Simulation summary

| formula | symmetry | case | functional | remark | result |
|---|---|---|---|---|---|
| Hf3P | I-4 | (112) surface | DFT-r2SCAN | - | surface energy σ 2.09 J/m^2 |
| olivine-type Cd2GeO4 | Pnma | - | derived from HSE06 and from an estimate of the branch point (r²SCAN) | - | shifted branch-point energy relative to the conduction band minimum 0.25 eV |
| In0.25Ga0.75As0.6875Sb0.3125/AlAsSb (75% Sb) grown on InP(001) | - | - | HSE06+SOC | - | CBM of AlAs0.25Sb0.75 relative to In0.25Ga0.75As0.6875Sb0.3125 0.603 eV; VBM of In0.25Ga0.75As0.6875Sb0.3125 relative to AlAs0.25Sb0.75 0.110 eV; calculated Eg(In0.25Ga0.75As0.6875Sb0.3125) 0.550 eV; calculated Eg(AlAs0.25Sb0.75) 1.26 eV |
| terbium in contact with zinc selenide (001) | - | - | DFT-r2SCAN | - | interfacial energy σ -4.19 J/m^2 |
| orthorhombic barium titanate (010) on tetragonal Na2HgO2 (001) | - | - | r²SCAN+rVV10 with HSE06 band edges | - | VBM of BaTiO3 relative to Na2HgO2 -1.30 eV; CBM of BaTiO3 relative to Na2HgO2 -0.578 eV |
| vanadium disulfide–1L-MoSSe (Se side down) interface | - | - | r²SCAN+rVV10 | - | rigid work of separation 0.347 J/m^2; vertical distance between the monolayer and the surface 3.25 Å; work function Φ of the contact 5.69 eV; E_vac(with sheet) − E_vac(without sheet) 0.373 eV |
| P21/c MoO2(10-1) on F-43m BeTe(110) | - | - | r²SCAN+rVV10 with HSE06 band edges | this method failed a lab check: a barrier's change between two metals on one substrate | Schottky barrier height for electrons 2.11 eV; Schottky barrier height for holes 0.276 eV |
| film of gold (111) on yttrium fluoride (010) | - | - | r²SCAN+rVV10 | this method failed a lab check: a work of adhesion's change between two substrates | work of separation (WoS) 0.380 J/m^2; metal–substrate work of adhesion Wa (not exceeding 2σ_metal) 0.377 J/m^2; Young–Dupré contact angle 134 degrees |
| tetragonal titanium diantimonide (101) on B1 sodium iodide (100) | - | - | r²SCAN+rVV10 | - | shortest interatomic distance across the interface 3.02 Å; dipole potential step across the interface 0.928 eV |
| P-3m1 Mg3Sb2(0001) on P6322 BaAl2O4(0001) | - | - | r²SCAN+rVV10 | - | work of interfacial separation 1.71 J/m^2; shortest interatomic distance across the interface 2.09 Å; dipole potential step across the interface 1.17 eV |
| film of rhenium (0001) on hafnium carbide (110) | - | - | r²SCAN+rVV10 | - | work of separation (WoS) 4.97 J/m^2; metal–substrate work of adhesion Wa (not exceeding 2σ_metal) 4.97 J/m^2; Young–Dupré contact angle 56.5 degrees; interface distance d_int 1.74 Å |
| bcc cesium (110) on rhombohedral boron subphosphide (10-11) | - | - | r²SCAN+rVV10 | - | shortest interatomic distance across the interface 3.36 Å; dipole potential step across the interface -3.70 eV |
| orthorhombic calcium orthostannate (010) on orthorhombic zinc orthostannate (001) [spinel (100)] | - | - | r²SCAN+rVV10 with HSE06 band edges | - | VBM of Ca2SnO4 relative to Zn2SnO4 -1.26 eV; CBM of Ca2SnO4 relative to Zn2SnO4 0.397 eV |
| cubic calcium sulfide (100) on tetragonal calcium hydride iodide (001), lattice match 2 | - | - | r²SCAN+rVV10 with HSE06 band edges | - | VBM of CaS relative to CaHI 1.09 eV; CBM of CaS relative to CaHI 0.573 eV |
| cubic potassium bromide (110) on orthorhombic silver thiophosphate (100), lattice match 3 | - | - | r²SCAN+rVV10 | - | work of interfacial separation 0.401 J/m^2; shortest interatomic distance across the interface 2.64 Å; dipole potential step across the interface -1.44 eV |
| cubic calcium sulfide (100) on hexagonal lanthanum bromide (10-10), lattice match 2 | - | - | r²SCAN+rVV10 | - | work of interfacial separation 0.215 J/m^2; shortest interatomic distance across the interface 3.02 Å; dipole potential step across the interface 0.135 eV |